Computed values

Within DFT-r2SCAN, orthorhombic CdSi2O5 in Pbam is found to have an ε_elec from r2SCAN of 3.45. monoclinic K3Sr2SbO6 in C2/m was studied in DFT-r2SCAN, where its ε_elec from r2SCAN equals 3.13. defect chalcopyrite zinc gallium telluride was studied in DFT-r2SCAN, where its ε_elec from r2SCAN equals 9.07. Within DFT-r2SCAN, monoclinic In3SbSe6 in C2/m is found to have an ε_elec from r2SCAN of 9.68. Within DFT-r2SCAN, monoclinic Sn4SiS6 in Cc is found to have an ε_elec from r2SCAN of 8.38. cubic ordered In1.5Ga0.5O3 in Ia-3 was studied in DFT-r2SCAN, where its ε_elec from r2SCAN equals 4.28. NaGeSbTe3 in P3m1 was studied in DFT-r2SCAN, where its ε_elec from r2SCAN equals 19.89. orthorhombic Mg2GaAsN4 in Pmn21 was studied in DFT-r2SCAN, where its ε_elec from r2SCAN equals 4.68. Within DFT-r2SCAN, rhombohedral Sb2TeS2 in R3m is found to have an ε_elec from r2SCAN of 23.77. Within DFT-r2SCAN, monoclinic indium antimonate in P21/c is found to have an ε_elec from r2SCAN of 4.16. trigonal LaRhTeO6 in P-31c was studied in DFT-r2SCAN, where its ε_elec from r2SCAN equals 4.60. Within DFT-r2SCAN, Sr3As4 in Fdd2 is found to have an ε_elec from r2SCAN of 9.72. orthorhombic Na2PdS2 in Cmc21 was studied in DFT-r2SCAN, where its ε_elec from r2SCAN equals 6.15. monoclinic SrSiN2 in P21/c was studied in DFT-r2SCAN, where its ε_elec from r2SCAN equals 4.43. monoclinic Nb9O21(AsO4) in C2 was studied in DFT-r2SCAN, where its ε_elec from r2SCAN equals 5.01. Within DFT-r2SCAN, LuInO3 in P63cm is found to have an ε_elec from r2SCAN of 4.16. Within DFT-r2SCAN, trigonal In2MoO6 in P321 is found to have an ε_elec from r2SCAN of 5.59. trirutile magnesium tantalate was studied in DFT-r2SCAN, where its ε_elec from r2SCAN equals 4.68. Within DFT-r2SCAN, monoclinic Ti2O(PO4)2 in C2/m is found to have an ε_elec from r2SCAN of 4.20. CuTaO3 in R-3c was studied in DFT-r2SCAN, where its ε_elec from r2SCAN equals 8.17. Within DFT-r2SCAN, orthorhombic Ag2SiTe2Se in Cmc21 is found to have an ε_elec from r2SCAN of 9.71. Within DFT-r2SCAN, Ta3NbV4O20 in Pm is found to have an ε_elec from r2SCAN of 4.49. orthorhombic silicon diarsenide was studied in DFT-r2SCAN, where its ε_elec from r2SCAN equals 10.25. Within DFT-r2SCAN, rhombohedral TlLuTe2 in R-3m is found to have an ε_elec from r2SCAN of 9.05.